Computed values

r²SCAN predicts that Ni1 Si1 V1 in Pnma, No. 62 has a density of states within about 0.4 eV of the Fermi level of 0.731 states/eV per atom.
GGA-PBEsol predicts that Pd5 Pt1(010) in C2/m, No. 12 (4.1 Å film) has a computed band gap of 0.0 eV.